Simulation summary

compound; system; method; remark; energy difference from the polar Pca2_1 phase, E − E(Pca2_1) [meV per formula unit]
antipolar Pbca-Hf0.5Zr0.5O2 with 12.5% of the host cations replaced by samarium and 3.12% of the oxygen sites left vacant to compensate; stress-free, one quasi-random Hf14Zr14Sm4O62 cell; DFT (PBEsol); "not checked against measurements; the polar phase is strongly distorted"; -0.3